DFT results

DFT (PBEsol) run on Ba2YPaO6 in Fm-3m, at 10 GPa finished: volume = 16 Å³/atom